{"formula": "wurtzite GaN", "sg": "P63mc", "case": "Mo on Ga's site, charge +1, 2 unpaired electrons", "xc": "r²SCAN", "Mo off-site displacement Δr [Å]": 0.08}
{"formula": "zinc-blende GaP", "sg": "F-43m", "case": "Mo on Ga's site, charge +1, 2 unpaired electrons", "xc": "r²SCAN", "Mo off-site displacement Δr [Å]": 0.00}